Calculated properties

## solid In(hfac)(Me)2, molecular crystal, space group I41/a, 8 formula units per primitive cell, an ordered model of a disordered crystal
rev-vdW-DF2 results
remark: the volume may be wrong, to judge by measurements
mean In-O bond length: 2.333 Å
mean In-C bond length: 2.137 Å
shortest intermolecular F-F contact: 2.72 Å
shortest intermolecular F-H contact: 2.49 Å
shortest intermolecular F-C contact: 3.20 Å
shortest intermolecular In-O contact: 2.77 Å

## a single Zn adatom on Zn(0001)
RPBE results
remark: the same calculation in r2SCAN+rVV10 missed its lab check on barriers
hopping diffusion barrier in the easiest direction: 0.018 eV

## gas-phase reaction ZnMe(OiPr) → ZnMe(OH) + propene
ωB97M-V//PBE0-D3(BJ) results
remark: not checked against measurements
activation enthalpy at 298 K (one step): 254.0 kJ/mol
Gibbs energy of activation at 298 K and 1 bar (one step): 250 kJ/mol
Gibbs energy of activation at 500 K and 1 bar (one step): 248 kJ/mol
Gibbs energy of activation at 700 K and 1 bar (one step): 245 kJ/mol

## AlCl3 on β-Si3N4(0001) with 6.0 Cl and 6.0 NH per nm², coverage 0.67 per nm², intact
r2SCAN+rVV10 results
remark: not checked against measurements; counts from the monomer, though the vapour can be largely dimers
adsorption energy (negative if bound): -0.49 eV

## layered hexagonal (held flat) AlN with Zn on 4.17% of the cation sites and Si on 4.17% of the cation sites, stress-free, one quasi-random Al44Zn2Si2N48 cell
r2SCAN results
remark: not checked against measurements
energy relative to the wurtzite phase: 259.2 meV per formula unit

## wz-Al0.67Sc0.33N with Ge and compensating vacancies on 12.5% and 4.17% of the cation lattice sites, respectively, stress-free, one quasi-random Al24Sc16Ge6N48 cell
LDA results
remark: the same calculation in r2SCAN+rVV10 missed its lab check
electromechanical coupling kt²: 21.4 %

## amorphous SiBCN with 8 at.% H (Si28B24N54C8H10 model), one Ne atom, at one cell's lowest site, centred 2.57 Å from the nearest atom of the undisturbed glass, closest contact Ne to H 2.58 Å
r2SCAN on r2SCAN+rVV10 geometries results
remark: not checked against measurements; the glass is a bond-switching model
solution energy (from the free gas, negative if bound): -0.06 eV

## appearance of I⁺ from gaseous PdI2 under electron impact (co-products: PdI + 2 e⁻)
r2SCAN-D4//ωB97X-D3(BJ) results
remark: not checked against measurements; includes a large, rough spin-orbit shift
thermochemical threshold energy at 0 K: 12.24 eV

## gaseous FeH2(CO)2, name: dicarbonyldihydridoiron
ωB97X-D3(BJ) results
zero-point energy: 0.781 eV
lowest harmonic wavenumber: 84 cm-1
highest harmonic wavenumber: 2219 cm-1

## polar orthorhombic (Pca21) HfO2, (111) film at -2% biaxial strain, uniform polarization reversal with oxygen crossing the cation planes, through Pbcm
PBEsol results
remark: the same calculation in r2SCAN+rVV10 missed its lab check; real films switch at far lower fields
intrinsic coercive field from the path's steepest slope (forward): 17.0 MV/cm
intrinsic coercive field from the path's steepest slope (backward): 17.0 MV/cm

## amorphous RuO2 film on Ru(0001) bearing 3.8 OH/nm² (model of the native oxide on Ru), reaction HfCl4 → HfCl3* + Cl*, 1.57 nm² cell
optB88-vdW//r2SCAN+rVV10 results
remark: r2SCAN+rVV10 missed its lab check on barriers; from a constrained structure, not a true saddle; its electronic state is in doubt; one patch of a glass that a learned potential made
transition-state energy (relative to the separated reactants): -1.86 eV

## NiAl (nickel monoaluminide) (#221), vacancy-assisted hafnium migration, on Al's site, paired with a vacancy of Al
r2SCAN results
Bader charge of Hf (at the transition state): 1.52 e
magnetic moment of Hf (at the transition state): 0.0 μB
relaxation volume (at the transition state): 8.8 Å³
shortest Hf-Ni distance (at the transition state): 2.51 Å
shortest Hf-Al distance (at the transition state): 2.87 Å

## gas-phase bond cleavage in SnF2Br⁻ yielding SnFBr + F⁻
ωB97M-V//ωB97X-D3(BJ) results
remark: not checked against measurements
dissociation energy at 0 K: 3.58 eV

## monoclinic gallium oxide, C_O–N_O, in its lowest form at each charge
HSE06 results
remark: not checked against measurements
relaxation volume (charge -1, Fermi level at the valence band top): 5.9 Å³
relaxation volume (charge -1, Fermi level at the conduction band bottom): -1.5 Å³
slope of the formation energy with tensile biaxial strain in the (001) plane (charge -1, Fermi level at the valence band top): -249 meV/%
slope of the formation energy with tensile strain under uniaxial stress along [100] (charge -1, Fermi level at the valence band top): -76 meV/%

## α-cristobalite SiO2(101) with 4.9 single silanols per nm², C atom (in C6H17HfN2O; bonded to 3 H and C; one of 2 alike) of the adsorbed product of the step O-Hf(NEtMe)3* + H2O → O-Hf(NEtMe)2(OH)* + HNEtMe (earlier: Hf(NEtMe)4 binds at O-H and loses NEtMe as HNEtMe), coverage 0.61 per nm²
PBEsol ΔSCF on r2SCAN+rVV10 geometries results
remark: its lab check passed, but had no case like this; the product may have lower forms
core-level C 1s binding energy (from the vacuum level of the adsorbate-free surface, calibrated to one measured line): 289.68 eV

## non-crystalline In-Ga oxide of metal composition In:Ga = 1:1, Ga atom (bonded to 4 O; 3.76 Å from the defect) at an O vacancy holding one H (charge +1; as H on metal; the missing O was bonded to 2 In and 2 Ga; nearest metals In at 2.2 Å, Ga at 2.4 Å, Ga at 2.4 Å, In at 2.8 Å and Ga at 3.4 Å)
LAK on r2SCAN geometries results
remark: such values missed their lab check; a learned potential made the glass; the sign means little, as η is near 1
quadrupole coupling C_Q of ⁷¹Ga: 26.6 MHz